crystal; system; theory; remark; change in ionisation energy from the bare film (from the bulk band edge, mean of both faces) [eV]
slab model of the orthorhombic Pbcn HfO2 (100) surface (free-standing, 6 cation layers); indexed on a 4.9 × 5.7 × 5.2 Å cell, with 2 H2O taken up on each face per 30 Å² cell; one-shot HSE06 on r²SCAN+rVV10 orbitals and geometries; "not checked against measurements; sensitive to the arrangement of H"; -0.57